First-principles data

rhombohedral CsNCO in R3m, no. 160
functional: HSE06
density: 2.627 g/cm³
mean distance to the nearest neighbour: 1.690 Å
lattice constant a: 4.777 Å
lattice constant c: 16.78 Å
mean distance from the Cs site to its 6 nearest neighbours: 3.186 Å

half-Heusler TiPtGe in F-43m, no. 216, +1.6% biaxial strain in (001), no Poisson relaxation
functional: PBEsol
remark: without LO-TO splitting
highest zone-center phonon: 236 cm⁻¹

hexagonal TaRhFe in P63/mmc, no. 194
functional: r2SCAN
lowest optical phonon at the zone centre (negative if imaginary): 97.92 cm⁻¹

tetragonal CuAuAgIn in I-4m2, no. 119
functional: r2SCAN
remark: without LO-TO splitting
highest zone-center phonon: 156 cm⁻¹

TiCoGe in P-62m, +3.6% biaxial strain in the (0001) plane
functional: PBEsol
remark: doubtful: the average over energy may be far from the value at the Fermi level itself, and can even change the other way
density of states within about 0.2 eV of the Fermi level: 0.879 states/eV per atom

monoclinic Au3Ag2 in C2/m, no. 12, ε_biax = +2.4% in the (001) plane
functional: r²SCAN+rVV10
calculated band gap: 0.00 eV

rhombohedral CaSnSe2 in R-3m, no. 166
functional: BEEF-vdW
volume: 28.4 Å³ per atom

orthorhombic calcium magnesium oxide in Pmmn, no. 59
functional: r2SCAN
lattice constant a: 3.148 Å
lattice constant b: 4.599 Å
lattice constant c: 6.398 Å
density: 3.456 g/cm³
mean distance to the nearest neighbour: 2.174 Å
mean distance from Ca to its 6 nearest neighbours: 2.333 Å